smithsonite (CO3Zn) (space group R-3c, rhombohedral), (10-14) surface; r²SCAN+rVV10; semilocal ionization energy: 7.33 eV; EA (semi-local DFT): 2.93 eV
AlAs3Ga2Ge3O18(10-10) surface (space group P321, trigonal); band alignment in G0W0 (on r²SCAN's bands); E_vac − E_VBM at the G0W0 level: 9.79 eV; depth of the G0W0 conduction band minimum below the vacuum level at the most stable surface: 6.49 eV